Simulation summary

[MACE-MPA-0 (machine-learned potential)] AuCu3Sn4 [P-3m1], (10-10) surface, 3.6 Å film: γ_surf = 0.50 J m-2
[GGA-PBE] (100)-oriented ordered Cs0.5Rb0.5O surface [Imm2], 6.3 Å film (remark: doubtful: it includes the strain energy of another functional's geometry): γ_surf = 0.36 J m-2
[GGA-PBEsol] (100)-oriented SiO2 surface [Pna21], 5.1 Å film: γ_surf = 0.70 J m-2 [observed: SiO2 (phase not stated): mean surface energy = 0.2577 J/m² (powder, filler surface in air, sum of dispersion and polar components, gravimetric wetting measurement)]
[MEAM (force field)] (110)-oriented MoSi2-type FeAl2 surface, 6.3 Å film: γ_surf = 1.05 J m-2
[GGA-PBE] anatase HfO2 [I41/amd], (001) surface, 5.3 Å film: γ_surf = 1.24 J m-2
[GGA-PBE] (11-20)-oriented ScZnAlO4 surface [R3m], 6.4 Å film (remark: doubtful: it includes the strain energy of another functional's geometry): γ_surf = 1.22 J m-2
[r²SCAN] (11-20)-oriented TiMoN2 surface [P63/mmc], 5.7 Å film (remark: doubtful: it includes the strain energy of another functional's geometry): γ_surf = 2.34 J m-2
[EAM (force field)] (010)-oriented Fe3Co surface [Cmmm], 8.1 Å film: γ_surf = 1.60 J m-2
[GGA-PBE] SrI2 [Pnma], (100) surface, 18.9 Å film: γ_surf = 0.07 J m-2
[PET-OMAD-S (machine-learned potential)] (100)-oriented PtPdSi2 surface [Pmn21], 7.1 Å film: γ_surf = 1.63 J m-2
[SCAN] zinc-blende AlP [F-43m], (110) surface, 13.5 Å film (remark: doubtful: it includes the strain energy of another functional's geometry): γ_surf = 1.06 J m-2
[GGA-PBE] (11-20)-oriented TiNbAlC surface [P-6m2], 6.1 Å film (remark: doubtful: it includes the strain energy of another functional's geometry): γ_surf = 2.57 J m-2